[PBEsol+DMFT] monoclinic MnS6F2 in #12, -3.6% biaxial (010) strain at constant perpendicular cell length: highest long-lived on-site d-electron moment in the paramagnetic (PM) phase = 4.868 Bohr magnetons, instantaneous d-shell moment (maximum over sites) = 4.881 Bohr magnetons
[r2SCAN+D3(BJ)] Ge3S4Te2 in C2/m: formation energy from the elements = -0.2 eV atom⁻¹
[r2SCAN+D3(BJ)] orthorhombic GaB3N4 in #44: lattice parameter a = 2.645 Å, cell length b = 13.30 Å, c-axis lattice parameter = 4.741 Å, mass density = 3.149 g/cc, average nearest-neighbor distance = 1.501 Å, minimum distance from B to its nearest neighbors = 1.350 Å
[PBEsol+DMFT] tetragonal TiFe2Sn in #123, lattice fixed to that of TiFe2Al: highest long-lived on-site d-electron moment in the paramagnetic (PM) phase = 0.079 Bohr magnetons, instantaneous d-shell moment (maximum over sites) = 1.614 Bohr magnetons, mass enhancement factor = 1.373
[r²SCAN] tetragonal Mo2RuCo in #123: elastic stiffness constant C13 = 218.5 GPa, elastic stiffness constant C33 = 431.5 GPa, elastic stiffness constant C44 = 161.4 GPa, Poisson's ratio (Voigt–Reuss–Hill average) = 0.314, polycrystalline longitudinal sound velocity = 6.473 km s⁻¹, S-wave velocity of the polycrystalline material = 3.370 km s⁻¹
[r²SCAN] hexagonal dihafnium silicide in #189: S-wave velocity of the polycrystalline material = 2.843 km s⁻¹, Debye temperature from elastic wave velocities = 352.6 K
[HSE06] orthorhombic Co5Pt4Ni in #47 (remark: doubtful: it includes the strain energy of another functional's geometry): formation energy from the elements = -0.3 eV atom⁻¹
[DD-PBE0] rhombohedral ordered Ba3Mo0.5W0.5O6 in #148, +2% equibiaxial strain in (10-10): theoretical band gap = 4.6 eV